Computed values

formula & system & functional & remark & nuclear quadrupole coupling constant for niobium-93 [MHz] \\
\hline
monoclinic hafnium oxide & Nb–N complex (Nb$_{Hf}$–N$_{i}$), charge -1, spin 1/2, about C1 symmetry, nucleus: Nb with 7 O at 2.00 to 2.33 Å and 1 N at 2.10 Å, part of the defect and with the most spin & r²SCAN on HSE06 geometries & not checked against measurements; this charge is never the stable one & 66.8 \\